Calculated properties

compound & case & theory & remark & result \\
\hline
abstraction reaction SiH4 + Cl → SiH3 + HCl in the gas phase & - & ωB97M-V//ωB97X-D3(BJ) & - & heat of reaction ΔH at 298 K -44.2 kJ/mol; ΔG of reaction at 100 °C and 1 bar -56.9 kJ/mol; ΔG of reaction at 200 °C and 1 bar -60.4 kJ/mol; ΔG of reaction at 300 °C and 1 bar -63.9 kJ/mol; ΔG of reaction at 400 °C and 1 bar -67.3 kJ/mol \\
the gas-phase ligand exchange Ir(C2H4)2Cp + Al(CH3)3 → Ir(C2H4)2(CH3) + Al(CH3)2Cp & - & PBE0-D3(BJ)//ωB97X-D3(BJ) & not checked against measurements & heat of reaction ΔH at 298 K 144.4 kJ/mol \\
gas-phase reaction Al(CH3CH(CH2)CH3)2(Me-amd) → Al(CH3CH(CH2)CH3)(Me-amd)(CH3) + CH3CHCH2 & Me-amd: N,N'-dimethylacetamidinate & r2SCAN-D4//PBE0-D3(BJ) & the same calculation in ωB97M-V missed its lab check & ΔH_rxn at 298 K 79.1 kJ/mol \\
gas-phase reaction ZnCl(OEt) → ZnCl(OH) + C2H4 & - & r2SCAN-D4//PBE0-D3(BJ) & not checked against measurements & heat of reaction at 298 K (ΔH, negative if exothermic) 58.2 kJ/mol \\
gas-phase conversion of Rh(CH2CHCH2)(CO)2 to Rh(HCOO)(CO)2 via protonolysis by HCOOH with release of CH3CHCH2 & - & PW6B95-D3(BJ)//ωB97X-D3(BJ) & the same calculation in ωB97M-V missed its lab check on transition metals' reaction enthalpies & heat of reaction ΔH at 298 K -3.1 kJ/mol \\
gas-phase reaction RuCp2 + Si(NH2)4 → Ru(NH2)Cp + Si(NH2)3(cyclo[CHCHCHCHCH]) & second reactant: a molecular model of an amino group; surface modeled: silicon nitride & PW6B95-D3(BJ)//ωB97X-D3(BJ) & not checked against measurements & heat of reaction ΔH at 298 K 349.3 kJ/mol \\
gas-phase reaction MoCl5 + SiH3NHSiH3 → Mo(N(SiH3)2)Cl4 + HCl & second reactant: a molecular model of an imide bridge; surface modeled: silicon nitride & r2SCAN-D4//ωB97X-D3(BJ) & not checked against measurements & heat of reaction ΔH at 298 K -12.0 kJ/mol \\
gas-phase reaction AlH2(CH3O) → AlH2 + CH3O & - & CCSD(T)//PBE0-D3(BJ) & not checked against measurements & ΔH_rxn at 298 K 487.4 kJ/mol \\